DFT results

Calculations on Sn4Au2Co in P-1 with SOGGA yield an electronic DOS in a window of about ±0.4 eV centered on the Fermi energy of 0.518 states/eV per atom. Calculations on Hf substituting for Sc in BaScO3 in Pm-3m (1 in 8) with PBEsol yield an electronic DOS in a window of about ±0.4 eV centered on the Fermi energy of 0.923 states/eV per atom. With r2SCAN, we obtain for a Bi-on-As substitution (Bi_As) in CoCuAs in P4/nmm (1-in-8 replacement) an electronic DOS in a window of about ±0.4 eV centered on the Fermi energy of 0.606 states/eV per atom, a spin polarisation in the vicinity of the Fermi level of 12.73 %, a total magnetic moment per cell of 5.133 μ_B and a largest local spin magnetic moment μ_spin of 0.706 μ_B. Calculations on Sn2PtSc6 in P31m with HSE06 yield an electronic DOS in a window of about ±0.4 eV centered on the Fermi energy of 0.782 states/eV per atom. With r2SCAN+rVV10, we obtain for a Cr-on-Nb substitution (Cr_Nb) in Au2Nb in P6/mmm (1-in-9 replacement) an electronic DOS in a window of about ±0.4 eV centered on the Fermi energy of 0.388 states/eV per atom, a spin polarisation in the vicinity of the Fermi level of 13.83 %, a total magnetic moment per cell of 3.285 μ_B and a largest local spin magnetic moment μ_spin of 3.761 μ_B. With HSEsol, we obtain for YBaP2O8 in P-3m1 an electronic DOS in a window of about ±0.4 eV centered on the Fermi energy of 0.631 states/eV per atom. Calculations on Ba3SbO6 in R-3 with r2SCAN+SOC yield an electronic DOS in a window of about ±0.4 eV centered on the Fermi energy of 0.803 states/eV per atom. With PBEsol, we obtain for a neutral Bi-on-Pd antisite (site 1 of 4) in Hf2Pd9Bi in P4/mmm (24-atom cell) an electronic DOS in a window of about ±0.4 eV centered on the Fermi energy of 0.322 states/eV per atom. With HSE06, we obtain for a neutral Sn vacancy (V_Sn) (site 6 of 6) in Sn6Ge5Si in P3m1 (36-site supercell) an electronic DOS in a window of about ±0.4 eV centered on the Fermi energy of 0.170 states/eV per atom. With r2SCAN-L, we obtain for an As-on-Sb substitution (As_Sb) in ordered In0.5Al0.5P0.75Sb0.25 in R3m (1-in-4 replacement) an electronic DOS in a window of about ±0.4 eV centered on the Fermi energy of 0.040 states/eV per atom. With r2SCAN, we obtain for a Pd-on-Ni substitution (Pd_Ni) in Al6Ni2Co3Rh in Fmmm (1-in-4 replacement) (remark: doubtful) an electronic DOS in a window of about ±0.4 eV centered on the Fermi energy of 0.273 states/eV per atom, a spin polarisation in the vicinity of the Fermi level of 24.02 %, a total magnetic moment per cell of 5.047 μ_B and a largest local spin magnetic moment μ_spin of 1.185 μ_B. Calculations on Co2AuTe4 in I41/amd with optB86b-vdW yield an electronic DOS in a window of about ±0.4 eV centered on the Fermi energy of 0.405 states/eV per atom. Calculations on neutral W on the Zn site (W_Zn) in ZnPd6W in P4/mmm (32-site supercell) with HISS yield an electronic DOS in a window of about ±0.4 eV centered on the Fermi energy of 0.468 states/eV per atom. Calculations on L12 Ru3Nb in Pm-3m with WC yield an electronic DOS in a window of about ±0.4 eV centered on the Fermi energy of 1.122 states/eV per atom. Calculations on neutral Al on the Cu site (Al_Cu) in Al2CuTi3 in P2/m (24-site supercell) with r2SCAN+D3(BJ)-ATM yield an electronic DOS in a window of about ±0.4 eV centered on the Fermi energy of 0.853 states/eV per atom. With rVV10, we obtain for ordered RhNiAs0.5P0.5 in P4mm an electronic DOS in a window of about ±0.4 eV centered on the Fermi energy of 0.289 states/eV per atom.